We ran DFT (r2SCAN) on RhLaC<sub>2</sub> in Amm2, No. 38 and found that its electrical resistivity of a square nanowire 8 nm wide at 300 K (r2SCAN) is 127.7 micro-ohm cm.